DFT (PBE) gives a tetragonal Mo<sub>3</sub>B<sub>2</sub>(100) slab (space group P4/mbm) (12.0 Å thick) a surface energy γ of 3.06 J m-2.
DFT (PBEsol) gives the (100) surface of Ta2WMo2 (space group C2/m) (6.5 Å film) (remark: doubtful: it includes the strain energy of another functional's geometry) a surface energy γ of 3.56 J m-2.
DFT (PBEsol) predicts that an α-hafnium(10-10) slab (5.5 Å thick) has a surface energy γ of 2.04 J m-2.
DFT (PBEsol) gives the (001) surface of Ta3N5 (space group Cmcm) (10.2 Å film) a surface energy γ of 1.88 J m-2.
SevenNet-0 (machine-learned potential) predicts that an orthorhombic WMoSi<sub>4</sub>(010) slab (space group Cmmm) (11.8 Å thick) has a surface energy γ of 1.17 J m-2.
r2SCAN meta-GGA gives an orthorhombic Pd<sub>2</sub>GeSi(010) slab (space group Pmc2<sub>1</sub>) (18.8 Å thick) a surface energy γ of 1.62 J m-2.
PET-OMat-S (machine-learned potential) predicts that the (0001) surface of D019 MgCd3 (space group P63/mmc) (7.5 Å film) has a surface energy γ of 0.36 J m-2.
LAK predicts that a w-aluminum nitride(11-20) slab (9.3 Å thick) (remark: doubtful: it includes the strain energy of another functional's geometry) has a surface energy γ of 2.47 J m-2.
DFT-LDA predicts that an orthorhombic In<sub>2</sub>AlAsSb<sub>2</sub>(010) slab (space group Imm2) (19.8 Å thick) has a surface energy γ of 0.54 J m-2.
DFT-LDA gives the (010) surface of YSc2N3 (space group Immm) (9.3 Å film) (remark: doubtful: it includes the strain energy of another functional's geometry) a surface energy γ of 1.42 J m-2.
RPBE gives the (10-10) surface of CsCaBr3 (space group P63/mmc) (20.0 Å film) (remark: doubtful: it includes the strain energy of another functional's geometry) a surface energy γ of 0.03 J m-2.
DFT (PBE) gives a monoclinic FePdSi<sub>2</sub>(100) slab (space group P2<sub>1</sub>) (13.9 Å thick) (remark: doubtful) a surface energy γ of 1.10 J m-2.
DFT-LDA gives the (100) surface of Ru3Rh4 (space group C2/m) (8.9 Å film) (remark: doubtful: it includes the strain energy of another functional's geometry) a surface energy γ of 3.34 J m-2.
Experimentally, SiO2 (phase not stated) has a mean surface energy of 0.287 J/m² (surface free energy in vacuo). DFT (PBE) gives a (001)-oriented surface of stishovite (silica) (8.1 Å thick) (remark: doubtful: it includes the strain energy of another functional's geometry) a surface energy γ of 2.45 J m-2.
WC gives an orthorhombic TaNb<sub>2</sub>Al<sub>9</sub>(001) slab (space group Immm) (11.5 Å thick) (remark: doubtful: it includes the strain energy of another functional's geometry) a surface energy γ of 2.20 J m-2.
DFT (PBE) predicts that a monoclinic Li<sub>2</sub>VO<sub>3</sub>(010) slab (space group Cc) (4.2 Å thick) has a surface energy γ of 0.85 J m-2.
MACE-MPA-0 (machine-learned potential) gives an orthorhombic PtCu<sub>2</sub>(110) slab (space group Immm) (10.9 Å thick) a surface energy γ of 1.33 J m-2.
DFT (PBEsol) gives the (010) surface of AlB3N2P2 (space group Cm) (7.6 Å film) a surface energy γ of 0.72 J m-2.
PET-MAD-S 1.6 (machine-learned potential) gives a monoclinic SnSiO<sub>4</sub>(010) slab (space group P2<sub>1</sub>/c) (6.8 Å thick) a surface energy γ of 1.19 J m-2.
DFT (PBEsol) gives a tetragonal ZrCuSi<sub>2</sub>(100) slab (space group P4/nmm) (7.3 Å thick) a surface energy γ of 2.13 J m-2.
PET-OMat-S+D3(BJ) (machine-learned potential) predicts that a BCT-zinc oxide(100) slab (8.3 Å thick) has a surface energy γ of 0.82 J m-2.
r2SCAN meta-GGA predicts that a zinc-blende niobium nitride(110) slab (10.1 Å thick) has a surface energy γ of 0.98 J m-2.
PET-MAD-S 1.6 (machine-learned potential) predicts that a tetragonal HfZrCN(110) slab (space group P4/mmm) (9.2 Å thick) has a surface energy γ of 1.61 J m-2.
MACE-MPA-0 (machine-learned potential) gives the (11-20) surface of ScGaZnO4 (space group R3m) (6.5 Å film) a surface energy γ of 0.97 J m-2.
DFT (PBEsol) gives the (11-20) surface of CuPt-ordered GaAlAs2 (space group R3m) (8.0 Å film) a surface energy γ of 0.74 J m-2.
PET-OMAD-S (machine-learned potential) gives a B1 indium nitride(001) slab (18.6 Å thick) a surface energy γ of 0.83 J m-2.
r2SCAN meta-GGA gives an orthorhombic Ba<sub>2</sub>Sn(010) slab (space group Pnma) (11.1 Å thick) (remark: doubtful: it includes the strain energy of another functional's geometry) a surface energy γ of 0.51 J m-2.
MACE-MPA-0 (machine-learned potential) gives an orthorhombic KFeCl<sub>3</sub>(001) slab (space group Pnma) (21.3 Å thick) a surface energy γ of 0.23 J m-2.
Experiment gives the (110) surface of ZnSe (F-43m) a surface energy of 0.6 J/m² ((110) face, fracture energy, fracture experiments). CHGNet 0.3.0+D3(BJ) (machine-learned potential) gives a zinc-blende ZnSe(110) slab (4.0 Å thick) a surface energy γ of 0.44 J m-2.
r2SCAN meta-GGA predicts that a (0001)-oriented surface of heazlewoodite (nickel subsulfide) (9.5 Å thick) has a surface energy γ of 1.44 J m-2.
DFT (PBE) gives the (11-20) surface of TaNbC (space group P3m1) (7.8 Å film) (remark: doubtful: it includes the strain energy of another functional's geometry) a surface energy γ of 3.21 J m-2.
DFT (PBE) predicts that a tetragonal Na<sub>2</sub>BrF(110) slab (space group P4/mmm) (11.2 Å thick) has a surface energy γ of -0.07 J m-2.